DFT results

Calculations on V$_3$S$_2$ in I4/mmm with BEEF-vdW yield a formation energy of -0.73 eV/atom. With MACE-MPA-0 (machine-learned potential), we obtain for BaLuO$_6$Br in P312 a G$_H$ of 24.22 GPa, a VRH-averaged elastic modulus E of 64.95 GPa, a second-order elastic constant C$_{11}$ of 136.1 GPa, a second-order elastic constant C$_{12}$ of 81.72 GPa, a second-order elastic constant C$_{13}$ of 34.79 GPa and a second-order elastic constant C$_{33}$ of 80.92 GPa.